First-principles data

Calculations on IrRh<sub>2</sub>Pt [#166] with MS0 yield a density of electronic states g(E) within roughly 0.2 eV on either side of the Fermi level of 1.151 states/eV per atom and a mean magnitude of the group velocity on the Fermi surface of 4.950 10⁵ m/s.
With rVV10, we obtain for selenium substituting for tellurium (site 5 of 5) in Hf<sub>3</sub>STe<sub>5</sub> [#156] (sublattice concentration 1/20) a density of electronic states g(E) within roughly 0.4 eV on either side of the Fermi level of 0.256 states/eV per atom.
Calculations on sodium substituting for silver (site 2 of 2) in MgAg<sub>2</sub>GeSe<sub>4</sub> [#82] (sublattice concentration 1/8) with HSE yield a computed largest energy gap near the Fermi level of 1.732 eV and a computed gap between the highest occupied and lowest unoccupied levels of 1.732 eV.
Measurements on undoped MgSiO3 (enstatite, Pbca) find a band gap of 8.8 eV (300 K, normal-incidence specular reflectance). With PBEsol+SOC, we obtain for iron substituting for silicon in akimotoite (MgSiO<sub>3</sub>) [#148] (doped with 25% iron) (remark: doubtful: the result may owe much to the strain of another method's geometry) a computed largest energy gap near the Fermi level of 2.220 eV and a computed gap between the highest occupied and lowest unoccupied levels of 0.000 eV.
With rev-vdW-DF2, we obtain for a neutral Se-on-S antisite (next to 2 Hf and 1 Ti) in HfTiS2Se2 [Pm] (24-atom cell) a density of electronic states g(E) within roughly 0.4 eV on either side of the Fermi level of 0.235 states/eV per atom.
With r²SCAN, we obtain for the (10-10) surface of Nb2CoNi3 [P63/mmc] (4.1 Å film) (remark: doubtful) a workfunction of 4.04 eV.
With MACE-MPA-0 (machine-learned potential), we obtain for Ir<sub>4</sub>As<sub>4</sub>TeSe<sub>3</sub> [#146] an arithmetic mean of the Voigt and Reuss shear moduli of 89.76 GPa, a modulus of elasticity (Hill average) of 226.3 GPa, a Γ-point frequency of the computational cell's topmost phonon branch of 256.4 cm^-1, an excess enthalpy over a mechanical mixture of P213 IrAsTe and P213 IrAsSe of 14.10 meV/atom, a Voigt-Reuss-Hill Poisson ratio ν<sub>VRH</sub> of 0.261 and a longitudinal acoustic velocity (polycrystalline average) of 5.107 km s⁻¹.
With HISS, we obtain for a (110) film of Ti3RhPt2 (about 8 Å thick ({110} on the underlying tetragonal axes), with Ni for the outermost Pt) a workfunction of 4.05 eV.
Calculations on P substituting for B in Rh6BSn4 [P63/mmc] (1 in 4) with r²SCAN yield a substitution energy E<sub>sub</sub> of 0.33 eV.
With r²SCAN, we obtain for hafnium substituting for titanium in TiV<sub>5</sub>W<sub>2</sub> [#139] (sublattice concentration 1/4) an a-axis lattice constant of 6.141 Å, a c-axis lattice parameter of 6.119 Å, a mean distance between the dopant and its 8 nearest neighbours of 2.700 Å and a relative change in mean atomic volume of 0.917 %.
Calculations on a (010)-oriented slab of BeZnTe<sub>2</sub> (~8 Å slab cut parallel to the {11-20} planes of the hexagonal parent structure) with mBEEF yield an electron affinity of 3.18 eV.
With HISS, we obtain for tantalum substituting for molybdenum in Mo<sub>3</sub>Ni [#223] (sublattice concentration 1/24) a density of electronic states g(E) within roughly 0.4 eV on either side of the Fermi level of 0.764 states/eV per atom.
Calculations on the (010) WMoIrAg surface [#25] (t<sub>film</sub> = 6.7 Å) with v2-sregTM yield a workfunction of 5.00 eV.
With r2SCAN+D3(BJ)-ATM, we obtain for a neutral interstitial hydrogen atom in CaAg<sub>2</sub>IrF<sub>8</sub> [#10] (pure-element reservoirs, 36-atom supercell) (remark: doubtful: it includes the strain energy of another functional's geometry) a formation energy E<sub>f</sub> of 1.49 eV.
With GGA-PBEsol, we obtain for manganese substituting for silicon (site 3 of 3) in beta′-Mg<sub>9</sub>Si<sub>5</sub> (sublattice concentration 1/10) a density of electronic states g(E) within roughly 0.4 eV on either side of the Fermi level of 0.349 states/eV per atom, a spin polarization near E<sub>F</sub> of -35.56 %, a cell spin magnetic moment of 3.593 μB and a maximum local spin moment of 3.434 μB.
Calculations on YSeO<sub>3</sub>F [#11] with HSE yield a shortest interatomic contact of 1.660 Å.
Calculations on Nb<sub>3</sub>Mo<sub>3</sub>Si<sub>2</sub> [#155] with GGA-PBEsol yield an average volume per atom of 15.2 Å³ per atom.
With HSE, we obtain for gallium substituting for boron (9-fold site) in ZrNbB<sub>2</sub> [#5] (sublattice concentration 1/14) a density of electronic states g(E) within roughly 0.4 eV on either side of the Fermi level of 0.296 states/eV per atom.
Calculations on a neutral arsenic-site vacancy (next to 4 Ga) in InGa<sub>2</sub>AsSb<sub>2</sub> [#6] (24-atom supercell) with PBEsol+D3(BJ) yield a computed gap between the highest occupied and lowest unoccupied levels of 0.000 eV.
Calculations on LaSc<sub>3</sub>N<sub>2</sub>O<sub>3</sub> [#8] with GGA-PBEsol yield a ΔH<sub>f</sub> of -2.61 eV/atom.
Calculations on Ni4Co8Pd3Pt [P3m1] with PET-OMat-S (machine-learned potential) yield a ΔH<sub>f</sub> of 0.04 eV/atom.
With SevenNet-l3i5+D3(BJ) (machine-learned potential), we obtain for Cd2Ga8P8SeS [Pm] an arithmetic mean of the Voigt and Reuss shear moduli of 31.06 GPa, a modulus of elasticity (Hill average) of 81.61 GPa, a Γ-point frequency of the computational cell's topmost phonon branch of 343.4 cm^-1, an excess enthalpy over a mechanical mixture of R3m CdGa<sub>4</sub>P<sub>4</sub>S and R3m CdGa<sub>4</sub>P<sub>4</sub>Se of 0.055 meV/atom, a Voigt-Reuss-Hill Poisson ratio ν<sub>VRH</sub> of 0.314 and a longitudinal acoustic velocity (polycrystalline average) of 5.070 km s⁻¹.
With GGA-PBEsol, we obtain for the (11-20) Ba<sub>2</sub>SnTe<sub>3</sub> surface [#164] (t<sub>film</sub> = 11.9 Å) an E<sub>surf</sub> of 0.47 J/m2.
Calculations on the (100) ordered GeS<sub>0.5</sub>Te<sub>0.5</sub> surface [#11] (t<sub>film</sub> = 11.5 Å) with HSEsol+SOC yield an electron affinity of 3.48 eV.
Experiment gives C (graphite, P63/mmc) a vacancy formation energy of 7 eV (experimental estimate). Calculations on a neutral C vacancy in C [P6/mmm] (72-atom cell, from the pure elements) with r2SCAN+rVV10 yield a formation energy E<sub>f</sub> of 8.25 eV.
Calculations on Si substituting for P in In2Ga2PAs3 [C2] (1 in 4) with r²SCAN yield a computed largest energy gap near the Fermi level of 0.617 eV and a computed gap between the highest occupied and lowest unoccupied levels of 0.000 eV.
Calculations on Ge substituting for Ga in rock-salt GaTe [Fm-3m] (1 in 27) with GGA-PBEsol yield a substitution energy E<sub>sub</sub> of 0.34 eV.
Calculations on the (11-20) Al<sub>2</sub>B<sub>2</sub>P<sub>3</sub>As surface [#156] (t<sub>film</sub> = 7.0 Å) with GGA-PBEsol yield an electron affinity of 4.24 eV.
With r²SCAN, we obtain for Co<sub>2</sub>WSiGe [#63] a mean nearest-neighbour (NN) distance of germanium for a coordination number of 5 of 2.274 Å.
With HSE, we obtain for antimony substituting for germanium (4-fold site) in Ba<sub>2</sub>AuIn<sub>4</sub>Ge<sub>3</sub> [#21] (sublattice concentration 1/9) a substitution energy E<sub>sub</sub> of -0.20 eV.
Calculations on Ti<sub>6</sub>CuAlGa [#174] with r²SCAN yield an average volume per atom of 16.2 Å³ per atom.
Calculations on the (10-10) Ba<sub>2</sub>Pt<sub>2</sub>Al surface [#166] (t<sub>film</sub> = 3.8 Å) with r²SCAN (remark: doubtful: the cells may differ in a second way, such as a distortion that only some of them made, so their differences needn't come from the stated change) yield a workfunction of 2.35 eV.